Simulation summary

FeB2 (Pnma), (100) surface, 11.9 Å film by r²SCAN → surface energy 2.82 J/m²